{"formula": "orthorhombic Al9Pd2Sc3", "sg": "Immm", "xc": "r2SCAN", "width of the photon-energy range with hyperbolic dispersion [eV]": 0.00, "average imaginary part of the interband relative permittivity (800–2500 nm)": 40}